Computed values

Compound  Space group  System  Functional  Static permittivity, as AMSET was given it  Polar phonon's effective energy [meV]
rhombohedral ScBiBr6  R3  temperature: 300, bands: hse06, carriers: holes, doping: 19  phonons at Γ and the response to a field (r²SCAN+rVV10)  9.5  24
trigonal IrLiS2  P-3m1  temperature: 300, bands: hse06, carriers: holes, doping: 19  phonons at Γ and the response to a field (r²SCAN)  14.6  38
monoclinic InSCl  P2_1/m  temperature: 300, bands: hse06, carriers: electrons, doping: 19  phonons at Γ and the response to a field (r²SCAN+rVV10)  12.0  26
cubic Sc4C3  I-43d  temperature: 600, bands: hse06, carriers: electrons, doping: 19  phonons at Γ and the response to a field (r²SCAN)  52.0  56